First-principles data

spinel CdAl2O4 (Fd-3m) | r2SCAN meta-GGA | mass density 5.21 g/cc | energy relative to competing phases 28 meV atom⁻¹ | cohesive energy of the solid 5.50 eV atom⁻¹
I2OTh (P63/mmc), (0001) surface | r2SCAN+rVV10 | surface energy 0.13 J/m²
rubidium magnesium titanium bromide (Rb3MgTiBr9) (P63) | r2SCAN with independent particles and HSE06's gap, at 589 nm | birefringence Δn at 589 nm for a photon energy below the direct gap 0.011 | index of refraction at λ = 589 nm (if hν is below the direct bandgap) 2.02
rhombohedral LAO (R-3c), (10-14) surface | r2SCAN meta-GGA | surface energy 1.50 J/m²